crystal & space group & system & theory & remark & result \\
\hline
Ga$_{4}$NP$_{2}$Sb & P3m1 & - & GGA-PBEsol & - & formation energy from the elements -0.10 eV per atom \\
Al$_{2}$PdTi$_{3}$ & - & (100) thin film, ~10 Å thick ({110} of the parent tetragonal lattice), outermost Al replaced by Zn & GGA-PBEsol & - & work function 3.90 eV \\
Pt$_{7}$Co & Fm-3m & substitutional manganese impurity at the cobalt site, sublattice concentration 1/4 & PET-OMat-S (machine-learned potential) & - & energy of substitution -1.23 eV \\
Ti$_{5}$WC$_{4}$Si$_{2}$ & P3m1 & neutral silicon vacancy (next to 3 Ti and 3 W), simulation box of 48 atoms & r2SCAN+SOC & - & density of states N(E) averaged over approximately E$_{F}$ ± 0.4 eV 0.345 states/eV per atom \\
Pd$_{6}$Ca$_{2}$Si & R-3m & - & HSE & - & computed electronic band gap 0.00 eV \\
Ca2NbNi3As4 & C222 & Sc substituting for Ca, 1 in 6 & r²SCAN & - & energy of substitution 0.42 eV \\
Ga3AlSb4 & P-4m2 & Cd substituting for Ga (site 1 of 2), 1 in 12 & r²SCAN & - & a-axis lattice constant 4.348 Å; unit-cell parameter c 12.39 Å; average distance from the dopant site to its 4 nearest neighbors 2.765 Å; relative change in mean atomic volume 0.963 % \\
AlCuNi & Cmcm & (001) facet, d$_{slab}$ = 3.8 Å & HSE & - & work function 4.65 eV \\
PdMoTi$_{2}$ & P4/mmm & substitutional rhenium impurity at the molybdenum site, sublattice concentration 1/8 & MS-PBEl & - & density of states N(E) averaged over approximately E$_{F}$ ± 0.4 eV 0.708 states/eV per atom \\
MoCS & Cmc2$_{1}$ & substitutional chlorine impurity at the sulfur site, sublattice concentration 1/12 & r²SCAN & - & density of states N(E) averaged over approximately E$_{F}$ ± 0.4 eV 0.216 states/eV per atom \\
ytterbium trialuminide & - & (311) thin film, ≈8 Å thick, Al → Pb substitution at the outermost Al sites & MS-PBEl & 4f levels left out & computed electronic band gap 0.00 eV \\
NbIr & P4/mmm & Be substituting for Ir, 1 in 16 & r2SCAN-L & - & density of states N(E) averaged over approximately E$_{F}$ ± 0.4 eV 0.791 states/eV per atom \\